DFT results

We ran DFT (PBE) on Mg2SSe (R3m) and found that its volume per atom is 24.9 Å³ per atom.

When Al1 In3 N1 Sb3 (R3m) ((0001) in-plane biaxial strain of -1.2%) is calculated with DFT (PBEsol), the length of lattice vector a is 8.383 Å, the c lattice constant is 10.49 Å, the mass density is 5.859 g cm⁻³, the average nearest-neighbor distance is 2.318 Å, the shortest center-to-vertex distance in the In coordination polyhedron is 2.253 Å and the longest center-to-vertex distance in the In coordination polyhedron is 2.253 Å.

When F3 Li1 Mn1 (P2₁3) is calculated with revPBE (remark: not the ground state), the net spin moment is 1.00 Bohr magnetons per atom.

We ran revPBE on Al1 Cs2 Cu1 I6 (P4/mmm) and found that its density of states N(E) averaged over approximately E_F ± 0.2 eV is 0.140 states/eV per atom.